DFT results

r2SCAN+rVV10 with HSE06 band edges predicts that a bilayer with HfNBr on top of In2Se3-tet (remark: this method failed a lab check: barrier for holes) has a hole barrier from the lower sheet into the upper of 1.51 eV.
r2SCAN+rVV10 with HSE06 band edges predicts that an orthorhombic CaAg (010)/monoclinic MgV2O6 (001) Schottky contact (remark: this method failed a lab check: a barrier's change between two metals on one substrate) has an electron barrier of 0.525 eV and a hole barrier of 3.46 eV.
r2SCAN+rVV10 gives cubic Cu (100) deposited on monoclinic NdPO4 (010) (remark: this method failed a lab check: work of separation) a work of separation of 0.676 J/m².
r2SCAN+rVV10 predicts that cubic KBr (100) deposited on tetragonal CaCrO4 (110), lattice match 3 has a work of separation of 0.294 J/m², a shortest distance across of 2.57 Å and an interface dipole of -0.619 eV.
r2SCAN+rVV10 predicts that Im-3m Li(111) on Fd-3m YNi2(111), fit 3 has a work of separation of 2.07 J/m², a shortest distance across of 2.46 Å and a contact potential of -0.827 eV.
r2SCAN gives YGa3 (P63/mmc, No. 194) a bulk modulus of 78 GPa.
r2SCAN+rVV10 with HSE06 band edges predicts that the cubic Cu3VS4 (110)/monoclinic InNbO4 (010) interface, lattice match 2 has a valence offset (film less substrate) of 2.58 eV and a conduction offset (film less substrate) of -0.283 eV.
r2SCAN+rVV10 predicts that cubic LaPb3 (110) deposited on tetragonal CdGeAs2 (110) (remark: this method failed a lab check: work of separation) has a work of separation of 1.10 J/m².
r2SCAN+rVV10 predicts that hexagonal Si3N4 (10-10) deposited on tetragonal AuI (001) has a work of separation of 0.318 J/m², a shortest distance across of 2.90 Å and an interface dipole of 1.74 eV.
r2SCAN+rVV10 with HSE06 band edges gives the tetragonal ZnAl2Se4 (100)/rhombohedral MoS2 (0001) interface a valence offset (film less substrate) of -1.65 eV and a conduction offset (film less substrate) of 0.172 eV.
r2SCAN+rVV10 gives cubic Al (110) deposited on trigonal Mg3Nb6O11 (10-10) a shortest distance across of 1.80 Å and an interface dipole of 0.534 eV.
r2SCAN predicts that a (100) slab of La2ZnO4 (Cmce, No. 64) (remark: may be polar) has a surface energy of 1.98 J/m².
HSE06 with spin–orbit coupling predicts that the GaAs/Al0.1875Ga0.8125As0.1875P0.8125 heterojunction, coherently strained to (001)-oriented GaAs has an electron barrier from the first layer into the second of 0.0723 eV, a hole barrier from the first layer into the second of 0.331 eV, a computed first layer's gap of 1.30 eV and a computed second layer's gap of 1.71 eV.
r2SCAN+rVV10 predicts that tetragonal Sr2Nb5O9 (001) deposited on tetragonal Ti2N (110) has a work of separation of 3.07 J/m², a shortest distance across of 1.93 Å and a contact potential of -0.515 eV.
r2SCAN+rVV10 with HSE06 band edges predicts that the cubic CdS (110)/orthorhombic BaMgF4 (010) interface has a valence offset (film less substrate) of 4.24 eV and a conduction offset (film less substrate) of -3.12 eV.
r2SCAN+rVV10 with HSE06 band edges predicts that SnSe2 on WSi2N4 (remark: unreliable, as it has next to no gap; this method failed a lab check: barrier for holes) has a hole barrier from the lower sheet into the upper of 0.788 eV.